Computed values

| formula | space group | case | theory | result |
|---|---|---|---|---|
| tetragonal RhCaGeSi$_2$(100) surface | I4mm | 8.3 Å thin film | DFT-r2SCAN | mean distance to the nearest neighbour 2.501 Å; distance between the film's outermost nuclei 6.461 Å; shortest distance between two atoms 2.285 Å |
| monoclinic Ni$_3$Pt$_4$Ta$_2$(001) surface | C2/m | 15.1 Å thin film | DFT-r2SCAN | mean distance to the nearest neighbour 2.604 Å; distance between the film's outermost nuclei 14.06 Å; shortest distance between two atoms 2.547 Å |
| orthorhombic PtGeS(100) surface | Pca2$_1$ | 11.7 Å thin film | DFT-PBEsol | mean distance to the nearest neighbour 2.337 Å; distance between the film's outermost nuclei 10.23 Å; shortest distance between two atoms 2.311 Å |
| rhombohedral SnAs (tin arsenide) | R3m | ultrathin sheet, 1 ML | r2SCAN+D3(BJ) | mean distance to the nearest neighbour 2.628 Å; height between the outermost atoms 5.287 Å; lattice constant a 4.029 Å |
| trigonal Ag$_2$RhMg$_6$(0001) surface | P-3m1 | 8.7 Å thin film | DFT-r2SCAN | mean distance to the nearest neighbour 2.717 Å; distance between the film's outermost nuclei 7.451 Å; shortest distance between two atoms 2.524 Å |
| SrRuIrGa2 | I-4m2 | (100) surface, 12.7 Å film | DFT-r2SCAN | mean distance to the nearest neighbour 2.604 Å; distance between the film's outermost nuclei 11.29 Å; shortest distance between two atoms 2.421 Å |
| BaSrSeTe | R3m | (11-20) surface, 11.6 Å film | DFT-r2SCAN | mean distance to the nearest neighbour 3.169 Å; distance between the film's outermost nuclei 9.741 Å; shortest distance between two atoms 3.046 Å |
| trigonal AlInPd$_4$La$_2$(10-10) surface | P-3m1 | 11.7 Å thin film | DFT-r2SCAN | mean distance to the nearest neighbour 2.727 Å; distance between the film's outermost nuclei 10.16 Å; shortest distance between two atoms 2.607 Å |
| Zn$_2$CuRu | - | slab model of the (110) surface, t ≈ 8 Å, outermost Cu atoms replaced with Ni | DFT-PBEsol | mean distance to the nearest neighbour 2.502 Å; height between the outermost atoms 6.705 Å; distance from a replaced site to the nearest atom of the rest of the film 2.454 Å |
| Zr4NbC4 | - | (001) film, about 9 Å thick (on the ordered crystal's own axes), with B for the outermost C | DFT-PBEsol | mean distance to the nearest neighbour 2.234 Å; height between the outermost atoms 7.204 Å; distance from a replaced site to the nearest atom of the rest of the film 2.215 Å |
| SnHf$_2$ | - | slab model of the (001) surface, t ≈ 14 Å, outermost Hf atoms replaced with Zr | DFT-PBEsol | mean distance to the nearest neighbour 2.997 Å; height between the outermost atoms 12.55 Å; distance from a replaced site to the nearest atom of the rest of the film 2.986 Å |
| CaCu2Al | P63/mmc | (10-10) surface, 7.3 Å film | DFT-r2SCAN | mean distance to the nearest neighbour 2.589 Å; distance between the film's outermost nuclei 5.634 Å; shortest distance between two atoms 2.460 Å |
| alpha-lithium azide(010) surface | - | 8.2 Å thin film | DFT-HSE06 | mean distance to the nearest neighbour 1.408 Å; distance between the film's outermost nuclei 6.717 Å; shortest distance between two atoms 1.162 Å |
| tetragonal Mo$_5$Ta$_4$(110) surface | I4/mmm | 6.8 Å thin film | DFT-r2SCAN | mean distance to the nearest neighbour 2.713 Å; distance between the film's outermost nuclei 4.399 Å; shortest distance between two atoms 2.697 Å |
| NbTa$_{10}$ | - | slab model of the (001) surface, thickness ≈ 7 Å, indexed as {510} in the underlying cubic cell, V substituted for the outermost Ta | DFT-PBEsol | mean distance to the nearest neighbour 2.661 Å; height between the outermost atoms 5.754 Å; distance from a replaced site to the nearest atom of the rest of the film 2.585 Å |
| Ni$_5$Pd$_2$Co$_2$ | - | slab model of the (100) surface, ~10 Å thick, indexed on the ordered crystal's axes, outermost Co replaced by Pt | DFT-PBEsol | mean distance to the nearest neighbour 2.463 Å; height between the outermost atoms 9.848 Å; distance from a replaced site to the nearest atom of the rest of the film 2.481 Å |
| tetragonal Nb$_2$TiCN$_2$(110) surface | I4/mmm | 6.5 Å thin film | DFT-r2SCAN | mean distance to the nearest neighbour 2.104 Å; distance between the film's outermost nuclei 4.546 Å; shortest distance between two atoms 2.030 Å |
| tetragonal Zr$_2$N$_2$O(100) surface | I4/mmm | 12.0 Å thin film | DFT-HSE06 | mean distance to the nearest neighbour 2.013 Å; distance between the film's outermost nuclei 9.964 Å; shortest distance between two atoms 1.951 Å |
| rhombohedral Zn$_3$Be$_2$Se$_5$(11-20) surface | R3m | 7.7 Å thin film | DFT-HSE06 | mean distance to the nearest neighbour 2.297 Å; distance between the film's outermost nuclei 6.509 Å; shortest distance between two atoms 2.148 Å |
| Au$_2$Zr | - | slab model of the (100) surface, t ≈ 7 Å, outermost Au atoms replaced with Cu | DFT-PBEsol | mean distance to the nearest neighbour 2.620 Å; height between the outermost atoms 4.883 Å; distance from a replaced site to the nearest atom of the rest of the film 2.627 Å |
| AlSnO3 | P-31m | (11-20) surface, 7.5 Å film | DFT-r2SCAN | mean distance to the nearest neighbour 1.912 Å; distance between the film's outermost nuclei 4.883 Å; shortest distance between two atoms 1.819 Å |
| trigonal CrAg$_2$O$_2$(10-10) surface | P-3m1 | 5.0 Å thin film | DFT-r2SCAN | mean distance to the nearest neighbour 2.019 Å; distance between the film's outermost nuclei 4.177 Å; shortest distance between two atoms 1.872 Å |
| tetragonal MnBaPF(100) surface | P4/nmm | 7.9 Å thin film | DFT-r2SCAN | mean distance to the nearest neighbour 2.458 Å; distance between the film's outermost nuclei 6.482 Å; shortest distance between two atoms 2.302 Å |
| Zr2TaGe2 | P4/mbm | (100) surface, 10.4 Å film | DFT-r2SCAN | mean distance to the nearest neighbour 2.679 Å; distance between the film's outermost nuclei 9.116 Å; shortest distance between two atoms 2.588 Å |